Computed values

Q: What does DFT-LDA give for Al₂AsSb (R3m, #160)?
A: The electron band mass is 0.11 m0.

Task: estimate the Stillinger-Weber (force field) result for HgZn₄S₅ (R3m, #160).
Answer: V/N 20.8 Å3/atom

Task: estimate the GGA-PBE result for TaWN₂ (Pmm2, #25) (+3% biaxial strain in the (010) plane).
Answer: lattice parameter along the a axis 2.980 angstrom, lattice parameter b 2.870 angstrom, c 5.192 angstrom, crystallographic density D_x 14.69 g/cm3, mean distance to the closest neighbouring atom 2.240 angstrom and shortest Ta–X distance (X in the first shell) 2.245 angstrom

Q: What does r²SCAN give for Y₃In₂Al₂GaN₈ (Cm, #8) (+2.4% uniaxial strain along [100], other dimensions held)?
A: The electron band mass is 0.66 m0.

Q: What does GGA-PBE give for Au₃Ag₂In₂Sn₂ (Imm2, #44) (-1.5% biaxial strain in the (100) plane)?
A: The V/N is 23.5 Å3/atom.

Q: What does LAK give for V₄C₂AsCl (P-6m2, #187)?
A: The mean density of states in a window of roughly ±0.2 eV centred on E_F is 0.846 states/eV per atom.

Q: What does GGA-PBEsol give for ZnSiH6 (Imma)?
A: The theoretical electronic band gap is 1.28 eV.

Task: estimate the PBE+D3(BJ) result for FeNbS4 (P-6m2) (spins alternating (0001) planes).
Answer: crystallographic density D_x 4.464 g/cm3 and mean distance to the closest neighbouring atom 2.370 angstrom

Task: estimate the GGA-PBEsol result for Cs₂TaNbO₆ (P4/mmm, #123).
Answer: Voigt–Reuss–Hill shear modulus 123.5 GPa, isotropic Young's modulus in the Voigt–Reuss–Hill (VRH) scheme 303.7 GPa, elastic stiffness constant C11 369.7 GPa, elastic stiffness constant C12 96.05 GPa and elastic stiffness constant C13 95.92 GPa

Q: What does MACE-MPA-0 (machine-learned potential) give for Sc₃Mn₃Sn₂ (P-6m2, #187)?
A: The V/N is 19.4 Å3/atom.

Task: estimate the GGA-PBE result for ScIn₂AlN₄ (P4mm, #99) (+0.8% uniaxial strain along [110]).
Answer: V/N 11.7 Å3/atom

Task: estimate the HSE03 result for a 2D form of Mo₂SSe₃.
Answer: theoretical electronic band gap 1.79 eV

Task: estimate the PBEsol+D3 result for H₁₂CuPbN₂O₆ (P-1, #2) (remark: doubtful: it includes the strain energy of another functional's geometry).
Answer: heat of formation -0.82 eV per atom

Q: What does PW91 give for PtNi3 (Cmmm)?
A: The V/N is 12.3 Å3/atom.

Q: What does rev-vdW-DF2 give for Te-I (-0.8% biaxial strain in the (0001) plane) (remark: doubtful: the gap is so narrow that the bands may be crossed or inverted)?
A: The theoretical direct gap E_g,dir is 0.039 eV.
When unstrained Te (P3121) is measured, the band gap is 0.33 eV (0 K).

Q: What does WC give for RuNiSi4 (R-3m) (remark: doubtful: it includes the strain energy of another functional's geometry)?
A: The heat of formation is -0.38 eV per atom.

Q: What does MACE-MPA-0 (machine-learned potential) give for ZrTi7N8 (P2/m)?
A: The lowest zone-centre optic mode frequency (negative when imaginary) is 130.6 1/cm.

Q: What does r²SCAN give for GeSnC (P3m1, #156)?
A: The mean density of states in a window of roughly ±0.2 eV centred on E_F is 0.364 states/eV per atom.

Task: estimate the GGA-PBE result for MnRh2NiAl4 (Cmmm).
Answer: net magnetization 0.12 μB/atom

Task: estimate the r²SCAN result for LiH₂OCl (Cmcm, #63) (+1.5% biaxial strain in the (100) plane).
Answer: energy relative to the unstrained structure 0.888 meV per atom and mean in-plane stress σ_∥ (positive = tensile) 0.845 GPa

Task: estimate the MACE-MPA-0 (machine-learned potential) result for In₅GaN₆ (Cm, #8) (-0.8% uniaxial strain along [001]).
Answer: V/N 15.3 Å3/atom

Q: What does r²SCAN give for CdMnS₂ (Cm, #8)?
A: The theoretical electronic band gap is 1.83 eV.
In experiments on Mn0.5Cd0.5S (alloy), the optical gap is 2.24 eV (powder, direct-gap plot, (αhν)^2, diffuse reflectance Tauc plot).

Q: What does WC give for Fe₂Co₃ (I4/mmm, #139)?
A: The net magnetization is 1.95 μB/atom.

Q: What does r²SCAN give for TiNbRu₂ (P4/mmm, #123) (-2.25% uniaxial strain along [110]) (remark: without LO-TO splitting)?
A: The maximum zone-center phonon frequency (no LO-TO splitting) is 306 1/cm.

Q: What does GGA-PBEsol give for GeSi6C (Pm) (+3% biaxial strain in the (010) plane, other dimensions held)?
A: The theoretical electronic band gap is 0.00 eV.

Q: What does SCAN give for Ta₂CN (P4/nmm, #129)?
A: The mean density of states in a window of roughly ±0.2 eV centred on E_F is 0.346 states/eV per atom.

Task: estimate the DFT-LDA result for B₂NAs (R3m, #160) (on the lattice of B2NP).
Answer: mean density of states in a window of roughly ±0.2 eV centred on E_F 0.069 states/eV per atom

Q: What does revPBE+D3(BJ) give for AuCuSn₂ (P-3m1, #164)?
A: The lowest zone-centre optic mode frequency (negative when imaginary) is 90.03 1/cm.

Q: What does rev-vdW-DF2 give for PdMoTe4 (P-3m1) (at 2 GPa)?
A: The lattice parameter along the a axis is 3.808 angstrom, the c is 11.66 angstrom, the crystallographic density D_x is 8.083 g/cm3, the mean distance to the closest neighbouring atom is 2.713 angstrom, the shortest Mo–X distance (X in the first shell) is 2.764 angstrom and the distance from Mo to its farthest first-shell neighbor is 2.764 angstrom.

Q: What does GGA-PBE give for BaCaHf₂O₆ (I4mm, #107) (remark: doubtful)?
A: The directionally averaged hole effective mass (harmonic mean) is 1.358 m0.

Q: What does PBE+U give for Ag₅MnAsO₆ (P-31c, #163)?
A: The V/N is 13.4 Å3/atom.

Task: estimate the HSE06@PBE result for orthorhombic tridymite (SiO2) (C2221).
Answer: theoretical electronic band gap 7.41 eV
In experiments on SiO2 (amorphous, fused silica), the band gap is 9.0 eV (298 K).